cleavage of hydrogen from surface-bound COH, with CO and H both staying adsorbed, on Mo3Si(110) terminated by silicon; harmonic transition-state theory on optB88-vdW//rev-vdW-DF2 (remark: the same calculation in rev-vdW-DF2 missed its lab check on barriers); lg(k_fwd/s⁻¹) at 200 °C 10.1; lg(k_fwd/s⁻¹) at 300 °C 10.6; lg(k_fwd/s⁻¹) at 400 °C 10.9; log10 of the reverse reaction rate per site in s⁻¹ at unit coverages and 300 °C 0.0
lone Ga atom on a free-standing graphene membrane with a 21.8° tilt grain boundary consisting of pentagons and heptagons; rev-vdW-DF2 on r2SCAN+rVV10 geometries (remark: not checked against measurements); permeation barrier across the sheet, referenced to the landing site 7.28 eV
H interstitial in an amorphous In-Zn mixed oxide (In:Zn = 1:2 by moles of metal), charge state q = +1, hydroxyl with r(O–Zn) = 1.99, 2.03, 2.12 Å and r(H···O) = 1.74 Å to the next O; r2SCAN (remark: a learned potential made the glass; this method's wavenumbers just missed their lab check); O-H stretching mode frequency (harmonic) 3265 cm^-1; O–H bond length 0.986 Å; net charge on H by Bader partitioning 0.59 e
gaseous bis(acetylacetonato)palladium (Pd(acac)2), Pd atom (bonded to 4 O), isolated molecule; RPBE ΔSCF on r2SCAN+rVV10 geometries (remark: its lab check passed, but lacked some of these elements; its calibration, in a metal, may not carry over; less sure for a transition metal in a compound); Pd 3d5/2 binding energy (referenced to the vacuum level, calibrated to one measured line) 342.91 eV
excess Ru atom in non-crystalline In2O3, E_F at midgap; HSE06 on r2SCAN geometries (remark: not checked against measurements; a learned potential made the glass; charge or spin leaves the guest in some cells; an electronic state is unsure); energetically favored charge state 4 e
wurtzite ZnO with Cd on 25% of the cation sites, (0001) film at +1% biaxial strain, one quasi-random Zn36Cd12O48 cell, single domain; PBEsol (remark: the same calculation in r2SCAN+rVV10 missed its lab check; the gap is narrow, which makes responses unsure); effective thin-film piezoelectric coefficient d33,f (substrate-clamped, along the surface normal) 9.15 pm/V
zinc-blende GaAs in F-43m, Au on Ga's site, charge -2, no free-carrier scattering, 1e20 defects/cm³, 300 K, relaxation-time approximation; r2SCAN + T-matrix and Boltzmann transport (remark: this method missed its lab check on dopants that give free carriers; the defect's scattering is probably a little low); frequency below which phonons carry 50% of the heat 2.1 THz; phonon MFP at 50% thermal conductivity accumulation 89 nm
α-cristobalite SiO2(101) with 4.9 single silanols per nm², band of the rock of SiH2 bonded to I and O (mixed with the twist of SiH2 bonded to I and O; skeletal bend at SiH2 bonded to I and O; one mode per cell) at the reacting site before the step O-SiH2I* + H2O → O-SiH2(OH)* + HI (earlier: SiH2I2 binds at O-H and loses I as HI), 1.6 nm² cell; rev-vdW-DF2 (remark: not checked against measurements); integrated IR absorption intensity per cell, polarised along the surface normal 2.6 km/mol
amorphous InGaZnO4, O atom (bonded to 2 Ga and 2 Zn; 3.35 Å from the defect) at an O vacancy holding one H (charge -1; as H on metal; the missing O was bonded to 1 In and 3 Zn; nearest metals In at 1.4 Å, Zn at 2.2 Å, Zn at 2.4 Å, Zn at 3.0 Å and In at 3.2 Å); r2SCAN (remark: such values missed their lab check; a learned potential made the glass; metals trap two of the electrons, and in HSE06 such forms are almost never as stable as charge +1; includes a lasting rearrangement of the glass; the sign means little, as η is near 1); C_Q(¹⁷O) 4.31 MHz; quadrupole asymmetry parameter η 1
MoO(CH2CHCH2) adsorbed on Mo(110) with an O precoverage of 10.7 nm⁻², supercell area of 1.12 nm²; r2SCAN+rVV10//rev-vdW-DF2 (remark: the same calculation in rev-vdW-DF2 missed its lab check on clean surfaces; the layer rearranges into a higher form than its reference, and a lower one may exist; the layer has a lower arrangement that the search missed); formation energy w.r.t. Mo(s) + CH4(g) + H2O(g) + H2(g) 2.35 eV; E_ads − E_ads(clean surface), positive if weaker 1.84 eV
amorphous ternary oxide containing indium and gallium in a mole ratio of 1 to 1, O atom (bonded to 1 In and 2 Ga; 3.12 Å from the defect) at an O vacancy (charge 0; the missing O was bonded to 2 In and 1 Ga; nearest metals Ga at 1.5 Å, In at 1.7 Å, In at 2.7 Å, Ga at 3.1 Å and Ga at 3.2 Å); HSE06 on r2SCAN geometries (remark: such values missed their lab check; a learned potential made the glass); C_Q(¹⁷O) 4.92 MHz
second transition state in the aqueous cleavage of the Si-O bond of Si(OH)3-OGe(OH)3 (a cluster model of SiGe's oxide) by F⁻, 3 further explicit waters, etchant at 1 mol/L, associative path; at this point: Si-O breaks; B3LYP-D4/C-PCM; d(Si–O) for the bond to the leaving group 2.317 Å; magnitude of the unstable-mode frequency 152 cm^-1